Computed values

compound	symmetry	theory	result
InNi<sub>5</sub>As	P4/mmm, tetragonal	SevenNet-0 (machine-learned potential)	shear modulus (Hill average) 36.46 GPa; Young's modulus (Hill average) 101.7 GPa; elastic constant C11 200.2 GPa; elastic constant C12 139.9 GPa; elastic constant C13 145.6 GPa; elastic constant C33 180.0 GPa
AlHf<sub>7</sub>C<sub>2</sub>N<sub>2</sub>	Pmm2, orthorhombic	WC	density of states within about 0.4 eV of the Fermi level 0.496 states/eV per atom